* Ir(Me-amd)(CO) adsorbed on Si-terminated IrSi(011) (axes b < a < c), Me-amd: N,N'-dimethylacetamidinate: rev-vdW-DF2 adsorbate Ir–C bond length 1.85 angstrom, adsorbate C–O bond length 1.16 angstrom